Reacted N,N'-dimethyl-2,4-pentanediimine (enamine) (turned into C7H15N2 (with H from the slab, with no bond to the surface)) on (101) surface of α-cristobalite SiO2 with a single-silanol density of 4.9 nm⁻² (coverage 0.61 per nm²) was studied in r2SCAN on r2SCAN+rVV10 geometries (remark: other products may be lower), where its ΔE_vac (adsorbate-covered minus adsorbate-free surface) equals -0.93 eV.